| Formula | Space group | Case | Theory | Remark | Result |
|---|---|---|---|---|---|
| Co₅Al₄Ge (cobalt aluminum germanide) | P4/mmm, #123 | spins alternating (110) planes | DFT (PBEsol) | - | density of states N(E) averaged over approximately EF ± 0.4 eV 0.632 states/eV per atom; largest on-site spin moment 0.000 μ_B; energy relative to the ferromagnetically initialized state 6.01 meV per Co atom |
| Pt₃ZnSb₂ (platinum zinc antimonide) | Cmcm, #63 | on the lattice of Pt3BiSb2 | DFT (PBEsol) | - | density of states N(E) averaged over approximately EF ± 0.4 eV 0.418 states/eV per atom |
| C₂HfN₂TaZr₂ | C2/m, #12 | - | DFT (PBEsol) | - | density of states N(E) averaged over approximately EF ± 0.4 eV 0.288 states/eV per atom |
| orthorhombic B₃Ni₄ | - | at 9 GPa | SCAN | - | density of states N(E) averaged over approximately EF ± 0.4 eV 0.317 states/eV per atom |
| LuMn₂Al₅ intermetallic | I4/mmm, #139 | - | DFT (r2SCAN) | - | density of states N(E) averaged over approximately EF ± 0.4 eV 0.372 states/eV per atom; largest on-site spin moment 3.181 μ_B |
| Co₂CuPd₂PtSi₆ | Pm, #6 | - | DFT (r2SCAN) | doubtful: the cells may differ in a second way, such as a distortion that only some of them made, so their differences needn't come from the stated change | density of states N(E) averaged over approximately EF ± 0.4 eV 0.287 states/eV per atom |
| TaPt₃Se₈ (tantalum platinum selenide) | C2/m, #12 | at 4 GPa | DFT-LDA | - | density of states N(E) averaged over approximately EF ± 0.4 eV 0.353 states/eV per atom |
| NbMoSe4 | R3m | at 2 GPa | rev-vdW-DF2 | - | density of states N(E) averaged over approximately EF ± 0.4 eV 0.394 states/eV per atom |
| Cu₂ZnSnS₄ (copper zinc tin sulfide) | Ama2, #40 | - | DFT (r2SCAN) | - | density of states N(E) averaged over approximately EF ± 0.4 eV 0.275 states/eV per atom |
| Ta₂WTiSe₈ (tantalum tungsten titanium selenide) | P6̄m2, #187 | - | HSE06+D3(BJ) | - | density of states N(E) averaged over approximately EF ± 0.4 eV 0.284 states/eV per atom |
| SbAl4BAs6 | P3m1 | - | AM05 | - | density of states N(E) averaged over approximately EF ± 0.4 eV 0.331 states/eV per atom |
| Zr3Co3Zn2Hg | Amm2 | -1.5% biaxial strain in the (001) plane | hybrid DFT (HSE06) | - | density of states N(E) averaged over approximately EF ± 0.4 eV 0.402 states/eV per atom; spin polarization near the Fermi level 12.81 %; largest on-site spin moment 1.788 μ_B |
| AsHfSbZr | P6̄m2, #187 | - | AM05 | - | density of states N(E) averaged over approximately EF ± 0.4 eV 0.294 states/eV per atom |
| MnRe₇B₈ (manganese rhenium boride) | Cm, #8 | on the lattice of MnFe7B8 | DFT (r2SCAN) | - | density of states N(E) averaged over approximately EF ± 0.4 eV 0.403 states/eV per atom |
| HfSnS2Te2 | Imma | +2.4% biaxial strain in the (001) plane, other dimensions held | DFT (PBEsol) | - | density of states N(E) averaged over approximately EF ± 0.4 eV 0.358 states/eV per atom; strain energy per atom 6.833 meV per atom; average in-plane stress (σxx + σyy)/2 (tensile > 0) 1.631 GPa |
| WTi2IrO8 | Cmm2 | -1.5% uniaxial strain along [001] | DFT-LDA | - | density of states N(E) averaged over approximately EF ± 0.4 eV 0.206 states/eV per atom |
| Sc₂SiTe₅Y₃ | C2/m, #12 | +1.6% biaxial strain in the (010) plane | HSEsol+SOC | - | density of states N(E) averaged over approximately EF ± 0.4 eV 0.269 states/eV per atom |
| Co₂N (cobalt nitride) | Pbcn, #60 | - | DFT-LDA | - | density of states N(E) averaged over approximately EF ± 0.4 eV 0.958 states/eV per atom |
| Ag₂AsSbSe₄ | Imma, #74 | - | DFT-LDA | - | density of states N(E) averaged over approximately EF ± 0.4 eV 0.180 states/eV per atom |
| Cr₄Al₂₃ intermetallic | P6₃/mmc, #194 | - | DFT (r2SCAN) | - | density of states N(E) averaged over approximately EF ± 0.4 eV 0.464 states/eV per atom |
| Sc₄Hf₂TlIn intermetallic | P4/mmm, #123 | - | DFT (r2SCAN) | - | density of states N(E) averaged over approximately EF ± 0.4 eV 0.947 states/eV per atom |
| TiNbSi₄ (titanium niobium silicide) | C2/m, #12 | +1.5% biaxial strain in the (001) plane | DFT (r2SCAN) | - | density of states N(E) averaged over approximately EF ± 0.4 eV 0.399 states/eV per atom; strain energy per atom 4.757 meV per atom; average in-plane stress (σxx + σyy)/2 (tensile > 0) 3.608 GPa |
| Ti₂Ta₂CoAl₇ intermetallic | Imm2, #44 | - | MS0 | - | density of states N(E) averaged over approximately EF ± 0.4 eV 0.472 states/eV per atom; spin polarization near the Fermi level -5.75 %; largest on-site spin moment 1.571 μ_B |
| Sc5In3 | P63/mcm | - | DFT (r2SCAN) | - | density of states N(E) averaged over approximately EF ± 0.4 eV 0.990 states/eV per atom |
| V₃WNi₃Si₅ (vanadium tungsten nickel silicide) | R3m, #160 | - | BEEF-vdW | - | density of states N(E) averaged over approximately EF ± 0.4 eV 0.709 states/eV per atom; spin polarization near the Fermi level -0.04 %; largest on-site spin moment 0.480 μ_B |
| CMoSi₂TiY₂ | P1, #1 | - | DFT (PBEsol) | - | density of states N(E) averaged over approximately EF ± 0.4 eV 0.608 states/eV per atom; spin polarization near the Fermi level 0.23 %; largest on-site spin moment 0.205 μ_B; energy measured from that of the Cm ordering with an unlike-pair fraction of 100% 0.580 meV per atom |
| As2WTe3 | P-3m1 | - | DFT-LDA | - | density of states N(E) averaged over approximately EF ± 0.4 eV 0.526 states/eV per atom |
| SrNi₂Ge₂ (strontium nickel germanide) | I4/mmm, #139 | - | rVV10 | - | density of states N(E) averaged over approximately EF ± 0.4 eV 0.685 states/eV per atom |
| Pd₈AuGe₂ (palladium gold germanide) | C2/m, #12 | +3% biaxial strain in the (001) plane | SOGGA | - | density of states N(E) averaged over approximately EF ± 0.4 eV 0.514 states/eV per atom |
| MgCdY6Zn4 | P4/mmm | - | MS-PBEl | - | density of states N(E) averaged over approximately EF ± 0.4 eV 0.812 states/eV per atom |
| TaMnIr₂ intermetallic | Pmmm, #47 | at 8 GPa | MGGAC | not the ground state | density of states N(E) averaged over approximately EF ± 0.4 eV 0.635 states/eV per atom; largest on-site spin moment 3.048 μ_B |
| Ga₂GeIn₂SnTe₆ | Amm2, #38 | - | rMS-RPBEl | - | density of states N(E) averaged over approximately EF ± 0.4 eV 0.410 states/eV per atom |